Hg (R-3m, rhombohedral) (r²SCAN geometry) was studied in LAK + Boltzmann transport with a constant mean free path (remark: the same calculation in r2SCAN missed its lab check; the lattice has imaginary phonons at 295 K in one or more functionals), where its normal Hall coefficient at 295 K (low field along a, negative for n-type conduction) equals -0.832 ×10⁻¹⁰ m³/C, its RH (ordinary, B → 0, B ∥ c, T = 295 K, negative if electron-like) equals -0.691 ×10⁻¹⁰ m³/C and its direction-averaged ordinary low-field Hall coefficient RH at 295 K (negative for electrons) equals -0.785 ×10⁻¹⁰ m³/C.
SrPdSi (P213) (r2SCAN structure) was studied in r2SCAN with spin–orbit coupling + Boltzmann transport with a constant relaxation time (remark: the same calculation in r2SCAN missed its lab check on Hall coefficients for a constant mean free path), where its 295 K ordinary Hall coeff. (low field, − for electrons, + for holes) equals 12.8 ×10⁻¹⁰ m³/C.
ZrNiP2 (P4/nmm) (r2SCAN structure) was studied in LAK + Boltzmann transport with a constant relaxation time (remark: the same calculation in r2SCAN missed its lab check on Hall coefficients for a constant mean free path; a component's sign depends on the scattering that is assumed; so anisotropic that a polycrystal's value can lie far from the mean), where its normal Hall coefficient at 295 K (low field along a, negative for n-type conduction) equals -3.62 ×10⁻¹⁰ m³/C, its RH (ordinary, B → 0, B ∥ c, T = 295 K, negative if electron-like) equals -3.41 ×10⁻¹⁰ m³/C and its direction-averaged ordinary low-field Hall coefficient RH at 295 K (negative for electrons) equals -3.55 ×10⁻¹⁰ m³/C.
Within PBEsol + Boltzmann transport with a constant relaxation time, BaNb7O9 (P4/mmm, tetragonal) (r²SCAN geometry) (remark: the same calculation in r2SCAN missed its lab check on Hall coefficients for a constant mean free path; so anisotropic that a polycrystal's value can lie far from the mean) is found to have a normal Hall coefficient at 295 K (low field along a, negative for n-type conduction) of 2.23 ×10⁻¹⁰ m³/C, a RH (ordinary, B → 0, B ∥ c, T = 295 K, negative if electron-like) of -1.55 ×10⁻¹⁰ m³/C and a direction-averaged ordinary low-field Hall coefficient RH at 295 K (negative for electrons) of 0.973 ×10⁻¹⁰ m³/C.